Simulation summary

We ran HSE06 on SrAuBi in P-6m2, no. 187 and found that its computed band-gap energy (incl. SOC) is 0.00 eV. When Ba3Au8Sn3 in C2/m, no. 12 is calculated with r2SCAN, the computed band-gap energy (incl. SOC) is 0.00 eV.